DFT results

the transition state of the gas-phase reaction MoO2Br2 + Si(NH2)(OSiH3)3 → MoO2(NHSi(OSiH3)3)Br + HBr (singlet path; second reactant: a molecular model of an amino group on oxide; surface modeled: silicon oxynitride) was studied in ωB97X-D3(BJ) (remark: another of the model's groups binds in the highest saddle, which may lie too low), where its imaginary frequency magnitude equals 218 cm⁻¹, its length of the additional Mo-O bond between the two reactants equals 2.36 angstrom, its Mo–O Mayer BO (additional inter-reactant bond) equals 0.20 and its Hirshfeld partial charge summed over the first reactant's atoms equals -0.01 e.

Within ωB97X-D3(BJ), the transition state of the gas-phase ligand exchange Pt(CH3)2(cod) + Si2H6 → PtH(CH3)(cod) + CH3SiH2SiH3 (singlet path, step 1 of 2; cod: 1,5-cyclooctadiene) is found to have an imaginary frequency magnitude of 92 cm⁻¹, a length of the additional Pt-Si bond between the two reactants of 2.70 angstrom, a Pt–Si Mayer BO (additional inter-reactant bond) of 0.29 and a Hirshfeld partial charge summed over the first reactant's atoms of 0.08 e.

the transition state of the gas-phase oxidative addition Pt(CH2CHCH2)2 + Si2H6 → Pt(CH2CHCH2)2(SiH3)2 (singlet path) was studied in ωB97X-D3(BJ), where its imaginary frequency magnitude equals 194 cm⁻¹ and its Hirshfeld partial charge summed over the first reactant's atoms equals 0.25 e.

the transition state for the gas-phase ligand-exchange reaction Ti(CH$_{3}$)Cl$_{3}$ + BH$_{3}$ → TiHCl$_{3}$ + BH$_{2}$CH$_{3}$ (singlet reaction channel) was studied in ωB97X-D3(BJ), where its imaginary frequency magnitude equals 100 cm⁻¹ and its Hirshfeld partial charge summed over the first reactant's atoms equals 0.04 e.

the transition state for gas-phase oxidative addition of CH$_{4}$ to W(CO)$_{5}$ to give WH(CH$_{3}$)(CO)$_{5}$ (singlet reaction channel) was studied in ωB97X-D3(BJ), where its imaginary frequency magnitude equals 730 cm⁻¹ and its Hirshfeld partial charge summed over the first reactant's atoms equals 0.06 e.

the transition state of the gas-phase abstraction Ru(dmbd)(CO)3 + OH → Ru(CH3C(CH2)C(CH2)CH2)(CO)3 + H2O (doublet path; dmbd: 2,3-dimethylbutadiene) was studied in ωB97X-D3(BJ), where its imaginary frequency magnitude equals 690 cm⁻¹, its Hirshfeld partial charge summed over the first reactant's atoms equals 0.08 e and its sum of atomic spin populations over the first reactant equals 0.34.

Within ωB97X-V, the transition state of the gas-phase reaction MoO2Br2 + SiH(NH2)3 → MoH(O)(OSi(NH2)3)Br2 (singlet path; second reactant: a molecular model of a hydride on nitride; surface modeled: silicon nitride) (remark: another of the model's groups binds in the highest saddle, which may lie too low) is found to have an imaginary frequency magnitude of 220 cm⁻¹, a length of the additional Mo-N bond between the two reactants of 2.58 angstrom, a Mo–N Mayer BO (additional inter-reactant bond) of 0.23, a length of the additional Mo-Si bond between the two reactants of 2.70 angstrom, a Mo–Si Mayer BO (additional inter-reactant bond) of 0.30 and a Hirshfeld partial charge summed over the first reactant's atoms of -0.25 e.

Within ωB97X-D3(BJ), the Zn(C$_{2}$H$_{5}$)$_{2}$ + N$_{2}$H$_{4}$ → Zn(NH$_{2}$NH)(C$_{2}$H$_{5}$) + C$_{2}$H$_{6}$ protolysis transition state in the gas phase (singlet reaction channel) is found to have an imaginary frequency magnitude of 1542 cm⁻¹, a length of the additional Zn-H bond between the two reactants of 1.85 angstrom, a Zn–H Mayer BO (additional inter-reactant bond) of 0.15 and a Hirshfeld partial charge summed over the first reactant's atoms of 0.07 e.

the transition state of the gas-phase oxygen transfer PtCl2(CO) + N2O → PtOCl2(CO) + N2 (singlet path) was studied in ωB97X-D3(BJ), where its imaginary frequency magnitude equals 987 cm⁻¹, its Hirshfeld partial charge summed over the first reactant's atoms equals -0.03 e and its magnitude of the net spin population on the first reactant's atoms equals 0.17.

Within ωB97X-D3(BJ), the first-order saddle point for formation of Al(CH$_{2}$)(CH$_{3}$)$_{2}$ and H$_{2}$ from Al(CH$_{3}$)$_{3}$ and atomic H via gas-phase abstraction (doublet reaction channel) is found to have an imaginary frequency magnitude of 1446 cm⁻¹, a Hirshfeld partial charge summed over the first reactant's atoms of 0.03 e and a sum of atomic spin populations over the first reactant of 0.56.

Within ωB97X-D3(BJ), the transition state of the gas-phase reaction HF + Si(OH)(OSiH3)3 → H2O + SiF(OSiH3)3 (singlet path; second reactant: a molecular model of a lone silanol; surface modeled: silica) is found to have an imaginary frequency magnitude of 480 cm⁻¹ and a Hirshfeld partial charge summed over the first reactant's atoms of -0.04 e.

the transition state of the gas-phase reaction Hf(CH3O)(MeCp)2(CH3) + B(OH)(OSiH3)2 → Hf(OB(OSiH3)2)(CH3O)(MeCp)(CH3) + MeCpH (singlet path; second reactant: a molecular model of boron's hydroxyl; surface modeled: silica; MeCpH: 1-methylcyclopentadiene) was studied in ωB97X-D3(BJ), where its imaginary frequency magnitude equals 1155 cm⁻¹ and its Hirshfeld partial charge summed over the first reactant's atoms equals 0.14 e.

Within ωB97X-D3(BJ), the transition state for the gas-phase ligand-exchange reaction SiH$_{2}$I$_{2}$ + BH$_{3}$ → SiH$_{3}$I + BH$_{2}$I (singlet reaction channel) is found to have an imaginary frequency magnitude of 185 cm⁻¹, a length of the additional Si-B bond between the two reactants of 2.30 angstrom, a Si–B Mayer BO (additional inter-reactant bond) of 0.32 and a Hirshfeld partial charge summed over the first reactant's atoms of 0.14 e.

Within ωB97X-D3(BJ), the transition state of the gas-phase addition MoOF4 + BCl3 → Mo(BCl2O)ClF4 (singlet path, step 1 of 2) is found to have an imaginary frequency magnitude of 237 cm⁻¹ and a Hirshfeld partial charge summed over the first reactant's atoms of -0.02 e.

the transition structure for the gas-phase addition of HfCl$_{4}$ to the OSiH$_{2}$OSiH$_{2}$ ring to form Hf(OSiH$_{2}$OSiH$_{2}$Cl)Cl$_{3}$ (singlet path; second reactant: a molecular model of a siloxane ring of two Si; surface modeled: silica) was studied in ωB97X-D3(BJ), where its imaginary frequency magnitude equals 153 cm⁻¹ and its Hirshfeld partial charge summed over the first reactant's atoms equals 0.02 e.

Within ωB97X-D3(BJ), the transition state for the gas-phase ligand-exchange reaction AlF$_{3}$ + SiH$_{2}$Cl$_{2}$ → AlClF$_{2}$ + SiH$_{2}$ClF (singlet reaction channel) is found to have an imaginary frequency magnitude of 170 cm⁻¹ and a Hirshfeld partial charge summed over the first reactant's atoms of -0.11 e.